We ran r²SCAN+rVV10 on TlBiS2(01-12)/hexagonal ZnS(10-10) [4H polytype] and found that its work of separation per unit area is 0.59 J m⁻², its shortest film–substrate distance is 2.29 Å and its dipole-induced potential shift at the interface is -0.46 eV.
We ran r²SCAN+rVV10 on CaS(100)/CdSiAs2(110) and found that its work of separation per unit area is 0.53 J m⁻², its shortest film–substrate distance is 2.28 Å and its dipole-induced potential shift at the interface is -1.60 eV.
We ran r²SCAN+rVV10 on Au(111) on NiSi(210) (MnP structure) and found that its interface separation energy is 2.57 J m⁻², its Wad (capped at 2γ_metal) is 2.45 J m⁻², its wetting angle θ is 0 degrees and its interlayer distance at the interface is 1.60 Å.
When NbRu(101)/Ca3PN(100) is calculated with r²SCAN+rVV10 (remark: this method failed a lab check: work of separation), the work of separation per unit area is 2.39 J m⁻².
We ran r²SCAN+rVV10 on a Zn(0001) coating on Co-ended CoSi(111) and found that its interface separation energy is 2.02 J m⁻², its Wad (capped at 2γ_metal) is 1.15 J m⁻², its wetting angle θ is 0 degrees and its interlayer distance at the interface is 1.46 Å.
When Dy(0001)/PdCoO2(01-12) is calculated with r²SCAN+rVV10, the work of separation per unit area is 4.29 J m⁻², the shortest film–substrate distance is 2.07 Å and the ΔΦ (Dy relative to PdCoO2) is -1.68 eV.
We ran r²SCAN+rVV10 on bilayer VNi2Te3 (remark: this method failed a lab check: work of separation) and found that its separation energy per unit area is 0.353 J m⁻².
We ran r²SCAN+rVV10 on P63/mmc ZrNi3(0001) on Pm-3m LuMg(111) and found that its work of separation per unit area is 3.68 J m⁻², its shortest film–substrate distance is 2.58 Å and its ΔΦ (ZrNi3 relative to LuMg) is 1.76 eV.
We ran r²SCAN+rVV10 on Ba2BiSbO6(10-11)/MgGeP2(100) and found that its work of separation per unit area is 0.98 J m⁻², its shortest film–substrate distance is 1.62 Å and its dipole-induced potential shift at the interface is -2.36 eV.
We ran r²SCAN+rVV10 on R-3 BaSnF6(10-10) on I4/mcm Ba3SiO5(001) and found that its work of separation per unit area is 0.76 J m⁻², its shortest film–substrate distance is 2.35 Å and its dipole-induced potential shift at the interface is 2.21 eV.
When Ir2Si(010)/cubic ZnS(110) is calculated with r²SCAN+rVV10 (remark: this method failed a lab check: work of separation), the work of separation per unit area is 1.48 J m⁻².
When hexagonal ZnS(10-10) [4H polytype]/SnS2(0001) is calculated with r²SCAN+rVV10, the work of separation per unit area is 0.29 J m⁻², the shortest film–substrate distance is 2.53 Å and the dipole-induced potential shift at the interface is 0.53 eV.